Calculated properties

crystal & system & method & remark & oxygen-17 quadrupolar coupling C_Q [MHz] & asymmetry η_Q of the quadrupole coupling tensor \\
\hline
amorphous indium gallium zinc oxide with an atomic ratio of In:Ga:Zn = 3:2:1 & O atom (bonded to 2 In and 2 Ga; 3.62 Å from the defect) at an O vacancy (charge +2; the missing O was bonded to 3 In and 1 Zn; nearest metals In at 2.3 Å, In at 2.3 Å, Zn at 2.5 Å, In at 2.5 Å and Ga at 3.4 Å) & r2SCAN meta-GGA & such values missed their lab check; a learned potential made the glass; includes a lasting rearrangement of the glass & -1.57 & 0.41 \\